Computed values

RPBE ΔSCF on r2SCAN+rVV10 geometries predicts that a surface Pt atom (bonded to 9 Pt, and to Zn of the adsorbate; level with the adsorbate-free surface's top heavy atom; one of 3 alike) beside the adsorbed product of the step ZnEt2 → ZnEt* + Et* on bare Pt(111) slab (surface concentration Γ = 0.94 nm⁻²) (remark: its lab check passed, but had no case like this; the program warned about the relaxation's electronic state; the product may have lower forms) has a Pt 4f7/2 core-level binding energy relative to E$_{F}$ (calibrated against one experimental peak) of 70.86 eV and a Pt 4f7/2 chemical shift referenced to the substrate's own Pt 4f7/2 line of -0.20 eV.